ordered Al₀.₃₇₅In₀.₃₇₅Ga₀.₂₅N (Cm) by r²SCAN (remark: doubtful: it includes the strain energy of another functional's geometry) -> In₃GaN₄–Al₃GaN₄ mixing energy (Pm endmembers as reference) 58.16 meV per atom
AlIn2GaN4 (Cm) by revPBE+D3(BJ) (remark: doubtful: it includes the strain energy of another functional's geometry) -> In₃GaN₄–Al₃GaN₄ mixing energy (Pm endmembers as reference) 40.94 meV per atom